Te substituting for Sb (site 5 of 6) in Ga5AlSb6 in Pm (1 in 12) was studied in r2SCAN+rVV10+SOC (remark: doubtful: it includes the strain energy of another functional's geometry), where its energy of substitution equals 0.41 eV.
Within r2SCAN+rVV10, Fe substituting for Pt in PtAu2 in I4/mmm (1 in 9) (remark: doubtful) is found to have an energy of substitution of -0.11 eV.
Within r²SCAN, Au substituting for Pd (next to 4 Nb and 8 Pd) in ScNbPd6 in P4/mmm (1 in 24) is found to have an energy of substitution of 0.82 eV.
Al substituting for Ge in Sc4Rh7Ge6 in Im-3m (1 in 12) was studied in HSE, where its energy of substitution equals 0.18 eV.
Within PET-OMat-S (machine-learned potential), a scandium substitutional on tantalum (site 1 of 3) in MoTa₆C₇ in C2/m, no. 12 (substitution level 1/18) is found to have an energy of substitution of -1.05 eV.
Within optB86b-vdW, a magnesium substitutional on aluminum in AlInSc₂N₄ in Cmmm, no. 65 (substitution level 1/6) (remark: doubtful: it includes the strain energy of another functional's geometry) is found to have an energy of substitution of 1.21 eV.
Ga substituting for Cu (site 1 of 2) in Cu3AsS4 in I-42m (1 in 12) was studied in r2SCAN+D4, where its energy of substitution equals -0.05 eV.
Within GGA-PBEsol, a calcium substitutional on barium in Al₄Ga₃Ba in P4/mmm, no. 123 (substitution level 1/4) is found to have an energy of substitution of 0.60 eV.
Within r²SCAN, an indium substitutional on aluminum in AlPd₄Ca₂Ge₃ in P4̄m2, no. 115 (substitution level 1/4) is found to have an energy of substitution of 0.49 eV.
Within GGA-PBEsol, a niobium substitutional on tantalum in Zn₂Ta₃N in P4₁32, no. 213 (substitution level 1/12) is found to have an energy of substitution of -0.13 eV.
Within r²SCAN, a boron substitutional on nitrogen in WC-type tungsten mononitride (substitution level 1/18) is found to have an energy of substitution of -1.51 eV.
Within MACE-MPA-0 (machine-learned potential), Cu substituting for Ge in a sheet of Ge2AlTaO6 (1 in 6) is found to have an energy of substitution of 1.43 eV.
Within HSE, Al substituting for Zn (site 1 of 2) in Zn2SnGeN4 in I-4 (1 in 8) (remark: doubtful: it includes the strain energy of another functional's geometry) is found to have an energy of substitution of -1.24 eV.
An antimony substitutional on tellurium (site 3 of 6) in Zn₃Cd₄SeTe₆ in R3m, no. 160 (substitution level 1/18) was studied in PET-OMat-S (machine-learned potential), where its energy of substitution equals 1.40 eV.
A cadmium substitutional on silicon in beta-moly disilicide (substitution level 1/18) was studied in PET-OMat-S (machine-learned potential), where its energy of substitution equals 2.10 eV.
Ni substituting for Se in β-GaSe in P63/mmc (1 in 16) was studied in HSE (remark: doubtful: it includes the strain energy of another functional's geometry), where its energy of substitution equals 3.17 eV.
Within r²SCAN, Ag substituting for Rh (next to 8 Rh and 4 V) in VRh6Ga in P4/mmm (1 in 24) is found to have an energy of substitution of 1.34 eV.
A calcium substitutional on indium in InSiTe₃ in P3̄1m, no. 162 (substitution level 1/6) was studied in r2SCAN+rVV10, where its energy of substitution equals -1.93 eV.
Within AM05, a zirconium substitutional on barium in CuBa₂O₃ in Immm, no. 71 (substitution level 1/10) (remark: doubtful: it includes the strain energy of another functional's geometry) is found to have an energy of substitution of -1.73 eV.
Within PET-OMAD-S (machine-learned potential), a tin substitutional on titanium (site 1 of 3) in Ti₅MgN₆ in C2/m, no. 12 (substitution level 1/15) is found to have an energy of substitution of 6.36 eV.
Within rev-vdW-DF2, a tellurium substitutional on selenium (site 3 of 3) in Mo₃TiS₅Se₃ in P3m1, no. 156 (substitution level 1/9) is found to have an energy of substitution of 0.84 eV.
An indium substitutional on silicon in Nb₄SiC₂ in Cmcm, no. 63 (substitution level 1/6) was studied in GGA-PBEsol, where its energy of substitution equals 2.30 eV.
Within MACE-MPA-0 (machine-learned potential), a tin substitutional on lead (next to 3 S and 3 Se) in Pb₅S₂Se₂Te in Cm, no. 8 (substitution level 1/15) is found to have an energy of substitution of 0.31 eV.
Within HSE, Sc substituting for Ni in NiTa2O6 in P42/mnm (1 in 4) (remark: doubtful: it includes the strain energy of another functional's geometry) is found to have an energy of substitution of -3.89 eV.